Calculated properties

According to detailed balance with unit sticking on rev-vdW-DF2, cyclo[C(CH2CH3)CH2CH2CH2CH] adsorbate on the Al-terminated (100) surface of NiAl (remark: this method missed its lab check on binding energies) has a lg(k_des/s⁻¹) at T = 200 °C of 0.0, a lg(k_des/s⁻¹) at T = 300 °C of 3.2 and a lg(k_des/s⁻¹) at T = 400 °C of 5.4.